Computed values

With GGA-PBEsol, we obtain for Co3Au3Sn2 [R3m] (at 6 GPa) a density of states within about 0.2 eV of the Fermi level of 0.869 states/eV per atom, a spin polarisation near the Fermi level of -49.67 % and a largest spin moment on one atom of 1.533 μB.

Calculations on rock-salt TiN [Fm-3m] (+3% uniaxial strain along [001], other dimensions held) with r²SCAN yield a density of states within about 0.2 eV of the Fermi level of 0.404 states/eV per atom and a mean Fermi velocity of 7.380 10⁵ m/s.